FePS₃ (iron phosphorus trisulfide) (C2/m) was studied in rev-vdW-DF2 (remark: not the ground state), where its minimum first-shell distance around S equals 2.034 Å and its longest S bond length in the first coordination shell equals 2.065 Å.